Simulation summary

[r2SCAN+rVV10 with HSE06 band edges] cubic zinc telluride in F-43m, interstitial chromium atom, optimal growth conditions for doping, Cr at 0 eV on a chemical-potential scale where the pure element is 0 (remark: a lower state may be missing; the defect may not keep this charge in a larger cell; not checked against measurements): formation energy with Fermi level at valence band top (charge -2) = 7.27 eV
[harmonic transition-state theory on RPBE//rev-vdW-DF2] (CH3)2NNH2* → CH3N(CH2)NH2* + H* on Ru(0001) precovered with 5.9 Cl/nm², periodic surface cell of 1.02 square nanometres (remark: may be too fast, as any rise to the separated fragments isn't counted): log10 of the forward rate constant in s⁻¹ (200 °C) = 2.9, log10 of the forward rate constant in s⁻¹ (300 °C) = 4.5, log10 of the forward rate constant in s⁻¹ (400 °C) = 5.6
[DFT (r2SCAN)] a Ge vacancy near the interface of SiO2 on Si0.5Ge0.5(001) strained to Si, 6.2 Å into the Si0.5Ge0.5 from interface 2, at a site bonded to 2 Ge + 2 Si (remark: one site in one model; not converged with the cell's size; the same calculation in HSE06 missed its lab check): effective correlation energy U (charge 0) = 0.37 eV, effective correlation energy U (charge -1) = 0.31 eV
[r2SCAN+rVV10//rev-vdW-DF2] formation of 2 SiH3_ads from Si2H6_ads on the Mo(110) surface initially covered with 2.3 × 10¹⁴ Cp per cm², periodic surface cell of 1.75 square nanometres (remark: not checked against measurements; an adsorbed state may be short-lived; it may split as it lands): reaction energy (each species adsorbed separately) = -4.71 eV